a Si dangling bond (backed by three Si) near the interface of HfSiO4 on Si(001) (0.6 Å into the Si from interface 1, the upper (001) face of Si against HfSiO4, total charge +1, reaction: Si-H + H on an anion → bare Si + H2) was studied in HISS (remark: one path at one site in one model; the H2 is bound to the site; the same calculation in HSE06 missed its lab check), where its energy of the transition state relative to the neutral dangling bond alone, H2 in the gas and a hole at the valence edge of Si equals -0.15 eV and its energy of the final state relative to the neutral dangling bond alone, H2 in the gas and a hole at the valence edge of Si equals -0.37 eV.